gaseous CuI2, name: copper diiodide by r2SCAN-D4//ωB97X-D3(BJ) (remark: not checked against measurements; the double hybrid and the other functionals disagree; probably a little low, as the bonds to iodine come out too short) => vertical EA 3.54 eV, first VDE of the corresponding monoanion 3.61 eV
W2N (I41/amd), vacancies created by randomly removing W atoms, 3.1 defects per 100 lattice sites, i.e. 5% of the W sublattice by PBEsol => g(EF), electronic density of states per atom at the Fermi level 0.47 states/(eV atom)
Ru (P63/mmc), B_{i} by RPBE (remark: not checked against measurements) => ΔEf relative to the most stable B site 0.00 eV
reaction of RhF6 gas with 3 HCOOH gas to form solid rhodium, 3 CO2(g) and 6 HF(g) by optB88-vdW//rev-vdW-DF2 (remark: this method missed its lab check, putting depositions too far uphill) => reaction energy (electronic) -7.04 eV, Gibbs reaction energy at 200 °C, all gases at 1 bar each -10.38 eV, Gibbs reaction energy at 300 °C, all gases at 1 bar each -11.04 eV, Gibbs reaction energy at 400 °C, all gases at 1 bar each -11.69 eV